Simulation summary

optB88-vdW gives W3S4Se2 [Cm] (remark: doubtful: it includes the strain energy of another functional's geometry) a ΔEf of -0.85 eV/atom.

GGA-PBEsol gives HfLi3Na5O6 [R3] a ΔEf of -1.96 eV/atom.

r²SCAN predicts that Ca2OsH6 [Fm-3m] (remark: doubtful: it includes the strain energy of another functional's geometry) has a ΔEf of -0.70 eV/atom.

SevenNet-0 (machine-learned potential) gives NbTa4HfN6 [Cm] a ΔEf of -1.17 eV/atom.